Computed values

crystal; space group; method; result
La₄CuO₇; C2/m; r²SCAN; "average on-site force constant of La 197 N/m; average on-site force constant of Cu 220 N/m; average on-site force constant of O 127 N/m"
La₃Si₆N₁₁; P4bm; r²SCAN; "average on-site force constant of La 191 N/m; average on-site force constant of Si 557 N/m; average on-site force constant of N 356 N/m"
PbO-type iron(II) selenide; -; r2SCAN+rVV10; "average on-site force constant of Fe 140 N/m; average on-site force constant of Se 134 N/m"
Ba₂VO₃F; Pmmn; r2SCAN+U; "average on-site force constant of Ba 118 N/m; average on-site force constant of V 312 N/m; average on-site force constant of O 148 N/m; average on-site force constant of F 39 N/m"
GeOF2; Pnna; r2SCAN+rVV10; "average on-site force constant of Ge 657 N/m; average on-site force constant of O 319 N/m; average on-site force constant of F 193 N/m"
SrAgF₅; C2/c; r²SCAN; "average on-site force constant of Ag 384 N/m; average on-site force constant of Sr 116 N/m; average on-site force constant of F 90 N/m"
CaNiPt3O8; R-3m; r2SCAN+U; "average on-site force constant of Ca 102 N/m; average on-site force constant of Ni 177 N/m; average on-site force constant of Pt 707 N/m; average on-site force constant of O 246 N/m"
hP12-tungsten diboride; -; r²SCAN; "average on-site force constant of W 336 N/m; average on-site force constant of B 272 N/m"
C₆H₆N₄S₂; P2₁/c; r2SCAN+rVV10; "average on-site force constant of C 737 N/m; average on-site force constant of H 254 N/m; average on-site force constant of N 709 N/m; average on-site force constant of S 312 N/m"
MgZnTe2; P-4m2; r2SCAN+rVV10; "average on-site force constant of Mg 86 N/m; average on-site force constant of Zn 79 N/m; average on-site force constant of Te 108 N/m"
lithium nitride hydride; I4₁/a; r²SCAN; "average on-site force constant of Li 77 N/m; average on-site force constant of N 156 N/m; average on-site force constant of H 41 N/m"
CeHf3O8; P-1; r²SCAN; "average on-site force constant of Ce 329 N/m; average on-site force constant of Hf 337 N/m; average on-site force constant of O 202 N/m"